According to r2SCAN, a Ga atom (bonded to 4 O; 3.41 Å from the defect) at interstitial H (charge +1; as a hydroxyl; nearest metals Ga at 2.4 Å, Ga at 2.6 Å, Ga at 2.6 Å, Ga at 3.1 Å and Ga at 3.4 Å) in amorphous Ga2O3 (remark: such values missed their lab check; a learned potential made the glass; includes a lasting rearrangement of the glass) has a quadrupole coupling C_Q of ⁷¹Ga of 24.2 MHz and a field-gradient asymmetry η of 0.64. At the HSE06 on r²SCAN geometries level, a Ga atom (bonded to 4 O; 2.75 Å from the defect) at interstitial H (charge +1; as a hydroxyl; nearest metals Zn at 2.3 Å, Zn at 2.5 Å, Zn at 2.5 Å, In at 2.6 Å and Ga at 2.7 Å) in amorphous In-Ga-Zn oxide (In:Ga:Zn = 1:1:4) (remark: such values missed their lab check; a learned potential made the glass) shows a quadrupole coupling C_Q of ⁷¹Ga of -15.9 MHz. At the HSE06 on r²SCAN geometries level, a Ga atom (bonded to 4 O; 3.84 Å from the defect) at interstitial H (charge -1; as H on metal; nearest metals Ga at 1.7 Å, Zn at 1.8 Å, Zn at 2.1 Å, Zn at 3.3 Å and Ga at 3.7 Å) in low-density amorphous structure of InGaZnO4 at 5.53 grams per cubic centimetre (remark: such values missed their lab check; a learned potential made the glass; usually not the lowest form at this charge; includes a lasting rearrangement of the glass) shows a quadrupole coupling C_Q of ⁷¹Ga of 21.5 MHz. According to r2SCAN, a Ga atom (bonded to 4 O; 2.61 Å from the defect) at an O vacancy holding two H (charge 0; as two H on metals; the missing O was bonded to 2 Ga and 1 Zn; nearest metals Ga at 1.9 Å, Zn at 1.9 Å, Ga at 2.2 Å, Ga at 2.8 Å and In at 3.6 Å) in a-In–Ga–Zn–O with cation ratio In:Ga:Zn = 2:1:1 (remark: such values missed their lab check; a learned potential made the glass; includes a lasting rearrangement of the glass; the sign means little, as η is near 1) has a quadrupole coupling C_Q of ⁷¹Ga of 15.7 MHz and a field-gradient asymmetry η of 0.93. At the r2SCAN level, a Ga atom (bonded to 4 O; 3.39 Å from the defect) at an O vacancy holding one H (charge -1; as H on metal; the missing O was bonded to 3 Ga; nearest metals Ga at 1.4 Å, Ga at 1.6 Å, Ga at 2.2 Å, Ga at 3.4 Å and Zn at 3.4 Å) in amorphous Ga-Zn-O with Ga:Zn = 2:1 (remark: such values missed their lab check; a learned potential made the glass; metals trap two of the electrons, and in HSE06 such forms are almost never as stable as charge +1) shows a quadrupole coupling C_Q of ⁷¹Ga of 19.2 MHz and a field-gradient asymmetry η of 0.62. At the LAK on r²SCAN geometries level, a Ga atom (with a share of the trapped electrons; neighbours O at 1.82, 1.90 and 1.91 Å; nearest metal Ga at 2.35 Å; 6.42 Å from the defect) at interstitial H (charge -1; as a hydroxyl; nearest metals Zn at 2.3 Å, Zn at 2.4 Å, Ga at 2.4 Å, Zn at 2.7 Å and Zn at 2.9 Å) in amorphous In-Ga-Zn oxide (In:Ga:Zn = 1:3:6) (remark: such values missed their lab check; a learned potential made the glass; metals trap two of the electrons, and in HSE06 such forms are almost never as stable as charge +1) shows a quadrupole coupling C_Q of ⁷¹Ga of -24.5 MHz and a field-gradient asymmetry η of 0.51. At the r2SCAN level, a Ga atom (bonded to 4 O; 3.34 Å from the defect) at interstitial H (charge -1; as a hydroxyl; nearest metals Ga at 2.4 Å, In at 2.5 Å, Ga at 3.0 Å, In at 3.3 Å and Ga at 3.3 Å) in a-In–Ga–Zn–O with cation ratio In:Ga:Zn = 1:2:1 (remark: such values missed their lab check; a learned potential made the glass; metals trap two of the electrons, and in HSE06 such forms are almost never as stable as charge +1; includes a lasting rearrangement of the glass) shows a quadrupole coupling C_Q of ⁷¹Ga of 14.5 MHz and a field-gradient asymmetry η of 0.44. According to HSE06 on r²SCAN geometries, a Ga atom (with a share of the trapped electrons; neighbours O at 1.85, 1.86 and 1.87 Å; nearest metal In at 2.48 Å; 4.38 Å from the defect) at interstitial H (charge -1; as a hydroxyl; nearest metals Ga at 2.3 Å, Ga at 2.4 Å, In at 2.6 Å, Ga at 2.8 Å and Ga at 3.0 Å) in amorphous In-Ga oxide (In:Ga = 1:5) (remark: such values missed their lab check; a learned potential made the glass; metals trap two of the electrons, and in HSE06 such forms are almost never as stable as charge +1; the sign means little, as η is near 1) has a quadrupole coupling C_Q of ⁷¹Ga of 19.5 MHz and a field-gradient asymmetry η of 0.97. At the LAK on r²SCAN geometries level, a Ga atom (bonded to 5 O; 2.24 Å from the defect) at an O vacancy (charge +2; the missing O was bonded to 2 In and 2 Ga; nearest metals In at 2.2 Å, Ga at 2.2 Å, Ga at 2.3 Å, In at 2.4 Å and In at 3.0 Å) in a-In–Ga–Zn–O with cation ratio In:Ga:Zn = 3:2:1 (remark: such values missed their lab check; a learned potential made the glass; includes a lasting rearrangement of the glass) shows a quadrupole coupling C_Q of ⁷¹Ga of 16.6 MHz. According to HSE06 on r²SCAN geometries, a Ga atom (bonded to 4 O; 3.26 Å from the defect) at interstitial H (charge -1; as H on metal; nearest metals Zn at 1.8 Å, In at 1.9 Å, Zn at 2.9 Å, Ga at 3.0 Å and Zn at 3.2 Å) in a-In–Ga–Zn–O with cation ratio In:Ga:Zn = 1:1:2 (remark: such values missed their lab check; a learned potential made the glass; usually not the lowest form at this charge) has a quadrupole coupling C_Q of ⁷¹Ga of 11.7 MHz. At the HSE06 on r²SCAN geometries level, a Ga atom (bonded to 4 O; 3.05 Å from the defect) at interstitial H (charge -1; as H on metal; nearest metals In at 1.7 Å, Ga at 1.9 Å, Zn at 2.9 Å, Ga at 3.0 Å and Ga at 3.2 Å) in a-In–Ga–Zn–O with cation ratio In:Ga:Zn = 3:1:2 (remark: such values missed their lab check; a learned potential made the glass; usually not the lowest form at this charge) shows a quadrupole coupling C_Q of ⁷¹Ga of 13.7 MHz. At the HSE06 on r²SCAN geometries level, a Ga atom (bonded to 4 O; 3.70 Å from the defect) at an O vacancy holding one H (charge +1; as H on metal; the missing O was bonded to 1 In and 2 Ga; nearest metals Ga at 1.9 Å, Ga at 2.0 Å, In at 2.3 Å, In at 3.3 Å and Ga at 3.5 Å) in amorphous In-Ga-O with In:Ga = 1:2 (remark: such values missed their lab check; a learned potential made the glass) shows a quadrupole coupling C_Q of ⁷¹Ga of -14.6 MHz. According to r2SCAN, a Ga atom (neighbours O at 1.80, 1.85, 1.89 and 1.89 Å; nearest metal Ga at 2.91 Å; 2.92 Å from the defect) at interstitial H (charge +1; as a hydroxyl; nearest metals Ga at 2.6 Å, Zn at 2.6 Å, Ga at 2.6 Å, Ga at 2.9 Å and Ga at 3.3 Å) in a-In–Ga–Zn–O with cation ratio In:Ga:Zn = 2:3:1 (remark: such values missed their lab check; a learned potential made the glass; the sign means little, as η is near 1) has a quadrupole coupling C_Q of ⁷¹Ga of -13.8 MHz and a field-gradient asymmetry η of 0.99. According to HSE06 on r²SCAN geometries, a Ga atom (bonded to 4 O; 3.44 Å from the defect) at an O vacancy holding one H (charge -1; as H on metal; the missing O was bonded to 1 In and 2 Ga; nearest metals Ga at 1.5 Å, In at 1.6 Å, Ga at 2.3 Å, Ga at 3.3 Å and Zn at 3.6 Å) in a-In–Ga–Zn–O with cation ratio In:Ga:Zn = 1:4:1 (remark: such values missed their lab check; a learned potential made the glass; metals trap two of the electrons, and in HSE06 such forms are almost never as stable as charge +1; the sign means little, as η is near 1) has a quadrupole coupling C_Q of ⁷¹Ga of 4.5 MHz. According to r2SCAN, a Ga atom (bonded to 4 O; 3.78 Å from the defect) at interstitial H (charge -1; as a hydroxyl; nearest metals In at 2.6 Å, In at 2.6 Å, In at 2.6 Å, In at 2.8 Å and In at 3.1 Å) in amorphous In-Ga-O with In:Ga = 3:1 (remark: such values missed their lab check; a learned potential made the glass; it may ionize in a larger cell; metals trap two of the electrons, and in HSE06 such forms are almost never as stable as charge +1; includes a lasting rearrangement of the glass) has a quadrupole coupling C_Q of ⁷¹Ga of -20.1 MHz and a field-gradient asymmetry η of 0.47. According to r2SCAN, a Ga atom (bonded to 5 O at 1.82 to 2.10 Å) in a-In–Ga–Zn–O with cation ratio In:Ga:Zn = 2:1:3 (defect-free quenched configuration #1) (remark: such values missed their lab check; a learned potential made the glass) has a quadrupole coupling C_Q of ⁷¹Ga of 18.6 MHz and a field-gradient asymmetry η of 0.60.